First-principles data

BiPtTe (space group Pca2_1), (010) face; the study of adsorption in BEEF-vdW (on RPBE's structures); BEEF-vdW ensemble spread of the H* binding energy 0.11 eV; BEEF-vdW ensemble standard deviation of the CO adsorption energy 0.13 eV; Bayesian error estimate (BEEF-vdW) for the difference in hydrogen and CO adsorption energies 0.10 eV
LuY9Co8Al6 (space group Pm); r2SCAN; maximum local moment m_max 1.41 μ_B; absolute DOS spin polarization at E_F 6 %
Y3Tl2C2 (space group R-3m); r2SCAN; formation enthalpy -0.40 eV atom⁻¹
La7BiO12 (space group P3m1); r2SCAN+rVV10; magnetic moment 0.00 Bohr magnetons per atom